crystal	symmetry	case	method	remark	result
CaIn2S4	Cccm	interstitial H, in the growth that favours it most	r2SCAN with HSE06 band edges	further charges may be stable	formation energy ΔE_f with the Fermi level at the center of the bandgap 1.32 eV
In1 Sc2 Se1	No. 194	(0001) face, top layer a half-occupied layer of Se, then Sc	r²SCAN	-	E_vac − E_F 4.5 eV
Cu2BeSnSe4	I-4	(110) surface, ending in half a plane of Se over Se and CuSn	r²SCAN	-	E_vac − E_F 5.2 eV
β-silicon nitride	-	Pdᵢ migration, neutral	r²SCAN	this method missed its lab check	migration energy along the [0 0 1] direction 0.27 eV
Cu2CdSiSeS3	Cm	Mg on Cu's site	r2SCAN with HSE06 band edges	-	(+/0) level relative to the valence band maximum 2.06 eV; (+/0) level's depth below the conduction band minimum 0.03 eV
B1 Ba3 O3 P1	No. 194	vacancy on the B sublattice	r2SCAN with HSE06 band edges	further charges may be stable	spectral width of the emission at T = 300 K (e⁻ capture, initial q = -2) 0.46 eV
CaWO4	I41/a	Li on Ca's site	HSE06	further charges may be stable	(+/-) level relative to the valence band maximum 0.84 eV; (+/-) level's depth below the conduction band minimum 4.85 eV
CaAg2F4	Cmmm	(241) surface, ending in 2 F over CaAg2, from the bulk band edges	HSE06	-	ionisation energy 7.2 eV